{"formula": "LaGaH", "sg": "Cmcm, orthorhombic", "xc": "r2SCAN", "magnetization M [μ_B/atom]": 0.00}
{"formula": "Rb2Po2O5", "sg": "Pba2, orthorhombic", "xc": "PBE0", "calculated minimum vertical gap between the valence and conduction bands [eV]": 3.26, "theoretical density [g/cm^3]": 6.28}
{"formula": "CeMgNi3Cu", "sg": "R3m", "xc": "r2SCAN", "calculated band-gap energy [eV]": 0.00}
{"formula": "wurtzite-derived Mg2SbN3", "sg": "Cmc21", "case": "gap: HSE06, wavelength: 589, thickness: 500", "xc": "an independent-particle absorption spectrum (r2SCAN+rVV10, shifted to HSE06's gap)", "calculated energy of the absorption threshold above the fundamental gap [eV]": 0.24, "difference in optical absorption threshold between polarizations [eV]": 0.49, "linear absorption coefficient at a wavelength of 589 nm [per μm]": 0.52, "photovoltaic efficiency limit for an absorber thickness of 500 nm [%]": 17.2, "refractive index at 589 nm": 2.42, "birefringence value (Δn) at λ = 589 nm": 0.079}
{"formula": "LaPS", "sg": "Pnma, orthorhombic", "xc": "r2SCAN+rVV10", "theoretical density [g/cm^3]": 4.85, "formation energy with respect to competing phases [meV per atom]": -70, "E_coh [eV/atom]": 5.54}
{"formula": "scheelite-type LiTbMo2O8", "sg": "I-4, tetragonal", "xc": "HSE06", "remark": "4f levels left out", "calculated band-gap energy [eV]": 4.63}
{"formula": "SbAsO3", "sg": "R3m, rhombohedral", "xc": "HSE06", "formation energy per atom [eV/atom]": -1.17}
{"formula": "TiSiAs4O14", "sg": "C2, monoclinic", "xc": "r2SCAN+D4", "volume [Å³ per atom]": 11.6}